Crystal	System	Method	Shortest W–W interatomic distance [Å]	Minimum W-Cu internuclear distance [Å]	Bader charge on the tungsten solute [e]	Δδn (normal expansion, relative to clean GB) [Å]
W at the symmetric Σ11 (332)[1-10] tilt GB in face-centered cubic Cu	on Cu sites, solute coverage 3.34 atoms/nm²	r2SCAN meta-GGA	2.53	2.62	0.43	0.07